Computed values

PBEsol on HSE06 geometries predicts that an O–O defect pair (O_C–O_C) in 4H-SiC (4H polytype, charge -1, spin 1/2, on the hexagonal site of C and the hexagonal site of C, about C1 symmetry, nucleus: C with 4 Si at 1.87 to 1.94 Å, 1.94 Å from the atom with the most spin) has an isotropic ¹³C hyperfine coupling constant of 25.3 MHz, an axial component b of the carbon-13 hyperfine tensor (A∥ = a + 2b) of 4.67 MHz and a spin density integrated over the atom's Voronoi cell of 0.050 electrons. DFT-HSE06 predicts that a C interstitial (C_i) in cubic diamond (C) (charge +1, spin 1/2, about D2 symmetry, nucleus: C with 4 C at 1.55 to 1.58 Å, 2.57 Å from the atom with the most spin, mean of 4 alike) has an isotropic ¹³C hyperfine coupling constant of 4.33 MHz, an axial component b of the carbon-13 hyperfine tensor (A∥ = a + 2b) of 0.91 MHz, a spin density integrated over the atom's Voronoi cell of 0.005 electrons, a Ns↑ − Ns↓ in the atom's PAW sphere of 0.001 electrons and a net p-electron spin within the atom's projector augmented-wave sphere of 0.001 electrons.